First-principles data

With GGA-PBEsol, we obtain for Y4BiP3S4 (space group I-42m) (remark: doubtful: the cell and its end members may not have kept one structure) an energy of mixing from YBiS and YPS in the P4/nmm structure of 10.85 meV/atom.